Simulation summary

PBE+D3(BJ) run on Cd₂SeS (P4̄m2), ε_[100] = -1%, uniaxial finished: calculated band gap = 0.77 eV
DFT (LDA) run on PtCo₃Sn₂Si₂ (Pm) finished: density of states within about 0.2 eV of the Fermi level = 0.573 states/eV per atom
B3PW91 run on 3C-GaP finished: calculated smallest direct gap = 2.722 eV [experiment: smallest direct gap = 2.74 eV]
PET-MAD-S 1.6 (machine-learned potential) run on GaSbBr6, sheet, +1.5% biaxial strain in its plane finished: energy relative to the unstrained cell = 1.906 meV/atom, mean in-plane stress, positive in tension = 0.394 N/m
PET-OMat-S (machine-learned potential) run on Ni₂AgAl (Fm3̄m), lattice parameters set to Ni₂GaAl values finished: lowest optical phonon at the zone centre (negative if imaginary) = 198.9 cm⁻¹
MS2 run on CsKCl₂ (R3̄m), +0.5% biaxial strain parallel to (0001) finished: calculated band gap = 5.56 eV
DFT-PBEsol run on Hf₂Ti₃N₅ (R3̄m), ε_[0001] = +1.6%, uniaxial finished: lattice constant a = 3.053 Å, lattice constant c = 37.97 Å, density = 9.277 g/cm³, mean distance to the nearest neighbour = 2.161 Å, shortest distance from Hf to its first shell of neighbours = 2.209 Å, longest distance from Hf to its first shell of neighbours = 2.226 Å
PET-OMAD-S (machine-learned potential) run on W₂TeMoO₁₂ (Pmmm) finished: volume = 14.0 Å³ per atom
DFT-PBEsol run on In2GaAs3 (I-4m2), +2.4% biaxial strain in the (001) plane, other dimensions held finished: mean distance to the nearest neighbour = 2.598 Å, shortest distance from Ga to its first shell of neighbours = 2.538 Å, longest distance from Ga to its first shell of neighbours = 2.538 Å
DFT (LDA) run on ilmenite-type MgSnO₃ (R3̄) finished: shear modulus (Hill average) = 83.64 GPa, Young's modulus (Hill average) = 214.4 GPa, elastic constant C11 = 307.7 GPa, elastic constant C12 = 133.8 GPa, elastic constant C13 = 91.74 GPa
r²SCAN+D4 run on Au₅HCl₄ (I4/mmm), at 3 GPa finished: calculated band gap = 0.30 eV
PET-OMat-S (machine-learned potential) run on Mn₂Co₅Pt (P4/mmm) finished: volume = 11.4 Å³ per atom